First-principles data

A sheet of BO2N (+0.5% uniaxial strain in its plane, at right angles to a shortest lattice vector) was studied in SevenNet-0 (machine-learned potential), where its energy relative to the unstrained cell equals 0.143 meV/atom and its uniaxial stress, positive in tension equals 0.529 N/m.

Within PET-OMAD-S+D3(BJ) (machine-learned potential), BiSbSe2Te (R3m) (+2% uniaxial strain along [1-100], other dimensions held) is found to have an energy relative to the unstrained cell of 2.822 meV/atom and a uniaxial stress, positive in tension of 1.494 GPa.

Pt2Mo-type VNi2 (Immm) (-2% uniaxial strain along [010]) was studied in MEAM (force field) (remark: doubtful: it relaxed to a cell whose proportions differ from the given one's by over 8%), where its energy relative to the unstrained cell equals 6.853 meV/atom and its uniaxial stress, positive in tension equals -8.589 GPa.

Ga2InBAs4 (Pm) (+3.6% biaxial strain in the (001) plane, other dimensions held) was studied in r²SCAN, where its energy relative to the unstrained cell equals 30.38 meV/atom and its mean in-plane stress, positive in tension equals 5.694 GPa.

Within PET-MAD-S 1.6 (machine-learned potential), K2NaAlF6 (dipotassium sodium hexafluoroaluminate) (Fm-3m) (-2.25% biaxial strain in the (111) plane, other dimensions held) is found to have an energy relative to the unstrained cell of 5.767 meV/atom and a mean in-plane stress, positive in tension of -3.283 GPa.

Ga2Al2SbPAs2 (Aem2) (-3% biaxial strain in the (010) plane) was studied in MACE-MPA-0 (machine-learned potential), where its energy relative to the unstrained cell equals 19.18 meV/atom and its mean in-plane stress, positive in tension equals -4.329 GPa.

ordered Ge0.5Si0.5O2 (I41md) (+1.5% uniaxial strain along [001]) was studied in PET-OMat-S (machine-learned potential), where its energy relative to the unstrained cell equals 2.783 meV/atom and its uniaxial stress, positive in tension equals 6.648 GPa.

In2GaSb3 (Imm2) (-4.5% uniaxial strain along [010], other dimensions held) was studied in r²SCAN, where its energy relative to the unstrained cell equals 19.66 meV/atom and its uniaxial stress, positive in tension equals -4.369 GPa.